| Compound | Space group | Case | Theory | Remark | Result |
|---|---|---|---|---|---|
| Ga<sub>2</sub>O<sub>3</sub> (amorphous) | - | Ga atom (bonded to 4 O; 3.11 Å from the defect) at an O vacancy (charge +2; the missing O was bonded to 4 Ga; nearest metals Ga at 2.1 Å, Ga at 2.1 Å, Ga at 2.3 Å, Ga at 2.4 Å and Ga at 3.1 Å) | HSE06 on r2SCAN geometries | such values missed their lab check; a learned potential made the glass | quadrupole coupling C_Q of ⁷¹Ga 23.0 MHz |
| hydroxylated α-Al<sub>2</sub>O<sub>3</sub>(0001) (15.3 bridging OH/nm²) | - | O atom (in C4H10AlO; bonded to C and Al; accepting an H bond from O) of the adsorbed product of the step O-AlEt2* + H2O2 → O-AlEt(OEt)* + H2O (earlier: AlEt3 monomer binds at O-H and loses Et as C2H6), θ = 0.73 nm⁻² | r2SCAN on r2SCAN+rVV10 geometries | the product may have lower forms | Bader charge of O (ground state) -1.37 e; Bader charge of O (with the core hole, counting its charge) -0.78 e; adsorbate's gain of Bader electrons with the core hole (which overstates the charge transfer) 0.12 |
| gallium zinc oxide (amorphous, 5 Ga per 1 Zn) | - | Ga atom (neighbours O at 1.82, 1.82, 1.82 and 1.95 Å; nearest metal Ga at 3.00 Å; 2.41 Å from the defect) at interstitial H (charge +1; as a hydroxyl; nearest metals Ga at 2.4 Å, Ga at 2.4 Å, Ga at 2.4 Å, Ga at 2.5 Å and Ga at 2.9 Å) | HSE06 ΔSCF on r2SCAN geometries | not checked against measurements; a learned potential made the glass; without the cell's charged background, about 0.2 eV higher per unit of positive charge | core-level Ga 2p binding-energy shift (relative to its element's mean in the defect-free film) 0.48 eV |
| antiparallel bilayer of BN sliding from Ab Ba to Ab Cb stacking | - | stacking order: bottom → top, anions: uppercase | optB86b-vdW | not checked against measurements | peak interlayer shear stress (out of Ab Ba stacking) 301 MPa |
| 2H-moly disulfide | P6<sub>3</sub>/mmc | Cl replacing S neighboring O replacing S (ClS–OS), 2H polytype, at the measured lattice, charge 0, Cs symmetry, local vibrational mode: the 2nd highest of 3 | HSE06 | - | harmonic wavenumber 511 cm-1 |
| Ni<sub>2</sub>Al<sub>3</sub> | P-3m1 | boron trapped by the aluminum vacancy, lowest-energy Al site, B coordinated by 6 Ni and 6 Al | r2SCAN | rough, from a coarse k-mesh | relaxation volume -9.3 Å³ |
| zinc telluride | - | vacancy on the Te sublattice (VTe), spin magnetic moments of 0 and 1 μB in charge states +2 and +1, respectively | HSE06 + one-dimensional multiphonon theory | one charge is never the lowest (negative U); one vibration describes it poorly; from an extrapolated curve; near or past the s-wave limit, so it only shows fast capture; such values missed their lab check badly, and real capture can be far faster | direct multiphonon capture cross-section at 300 K (electron capture at charge +2) 3e-12 cm²; direct multiphonon capture cross-section at 150 K (electron capture at charge +2) 5.3e-12 cm²; direct multiphonon capture cross-section at 450 K (electron capture at charge +2) 1.9e-12 cm²; direct multiphonon capture coefficient at 300 K (electron capture at charge +2) 0.00010 cm³/s; activation energy of the capture cross-section near 300 K (electron capture at charge +2) -0.03 eV |
| splitting of chemisorbed CHCHCHCHC into adsorbed CCHCHCHC and a hydrogen adatom on Si-terminated Mo<sub>5</sub>Si<sub>3</sub>(110) | - | - | harmonic transition-state theory on RPBE//rev-vdW-DF2 | - | log10 of the forward rate constant in s⁻¹ (200 °C) 9.5; log10 of the forward rate constant in s⁻¹ (300 °C) 10.3; log10 of the forward rate constant in s⁻¹ (400 °C) 10.9; log10 of the backward rate constant in s⁻¹ (300 °C, per site at unit coverages) 8.4 |